{"compound": "hexagonal CuTi", "space_group": "P6₃/mmc, #194", "method": "GGA-PBEsol", "average DOS within approximately ±0.2 eV of the Fermi level [states/eV per atom]": 1.107, "Fermi velocity averaged over the Fermi surface [10⁵ m/s]": 2.878}
{"compound": "CoPt2Ni", "space_group": "Pmmm", "system": "+1.5% biaxial strain in the (100) plane", "method": "revPBE", "average DOS within approximately ±0.2 eV of the Fermi level [states/eV per atom]": 1.125, "Fermi velocity averaged over the Fermi surface [10⁵ m/s]": 3.219, "spin polarization around the Fermi energy [%]": -58.39, "maximum local spin moment [Bohr magnetons]": 1.954}
{"compound": "monoclinic NiBiSe₃", "space_group": "C2/m, #12", "system": "at p = 4.5 GPa", "method": "LDA", "average DOS within approximately ±0.2 eV of the Fermi level [states/eV per atom]": 0.516}
{"compound": "LuCo2GeSi", "space_group": "I4mm", "system": "on the lattice of LaCo2GeSi", "method": "GGA-PBEsol", "average DOS within approximately ±0.2 eV of the Fermi level [states/eV per atom]": 0.696}
{"compound": "hexagonal Cd₃B₂Pb₃C₂", "space_group": "P-6m2, #187", "system": "at the lattice parameters of Cd₃B₂Sn₃C₂", "method": "LDA", "average DOS within approximately ±0.2 eV of the Fermi level [states/eV per atom]": 0.385}
{"compound": "cubic cobalt zirconium hexafluoride", "method": "r²SCAN", "remark": "doubtful: the run may have ended in a false, metastable or unconverged electronic or spin state", "average DOS within approximately ±0.2 eV of the Fermi level [states/eV per atom]": 0.961}
{"compound": "rhombohedral MoNb₃O₆", "space_group": "R3, #146", "system": "+1% biaxial strain in (0001), no Poisson relaxation", "method": "r²SCAN", "average DOS within approximately ±0.2 eV of the Fermi level [states/eV per atom]": 0.669, "E_strained − E_unstrained [meV per atom]": 3.245, "⟨σ_∥⟩ (tension positive) [GPa]": 4.834}
{"compound": "orthorhombic Fe₂Cr", "space_group": "Fmmm, #69", "method": "GGA-PBEsol", "remark": "not the ground state", "average DOS within approximately ±0.2 eV of the Fermi level [states/eV per atom]": 1.005, "Fermi velocity averaged over the Fermi surface [10⁵ m/s]": 3.369, "spin polarization around the Fermi energy [%]": 28.00, "maximum local spin moment [Bohr magnetons]": 2.068}